Calculated properties

formula  symmetry  theory  Fermi-level density of states [per eV per atom]
NiS2Se4Ta2  #12  r²SCAN+rVV10  0.16
AlSiW  #43  DFT-r2SCAN  0.42
NbPd4V  #47  DFT-r2SCAN  0.64
MnNi3Se6  #146  DFT-r2SCAN  0.37
BiCaPd  #216  r²SCAN+rVV10  0.71
CoNbP  #11  DFT-r2SCAN  0.61
AgBa6P2  #162  r²SCAN+rVV10  0.57
Ba3YbRu2O9  P63/mmc  DFT-r2SCAN  0.11
Ga2LaNi2Y  #164  DFT-r2SCAN  1.01
O6Rh3Sc  #65  DFT-r2SCAN  0.36
Mn8Nb3Ru  #156  DFT-r2SCAN  0.58
CoCuZr6  #139  DFT-r2SCAN  0.69
Fe3Nb2Si  #194  DFT-r2SCAN  0.94
Ag5Br4F2  #12  r²SCAN+rVV10  0.46
Ba3Ge4In2Zn2  #164  DFT-r2SCAN  0.077
LuOs2Si2  #139  DFT-r2SCAN  0.53
Pd5Si2Sr  #71  DFT-r2SCAN  0.38
Ba4OZn  #63  DFT-r2SCAN  0.57
Al2GaNi5  #65  DFT-r2SCAN  0.48
Ca2Ni21B6  Fm-3m  DFT-r2SCAN  0.60
La3NiPt  C2/m  DFT-r2SCAN  0.91
Cd3RhY10  #194  DFT-r2SCAN  0.82
GaNTiY2  #123  DFT-r2SCAN  0.35
Al2Cu4Zr  #11  DFT-r2SCAN  0.41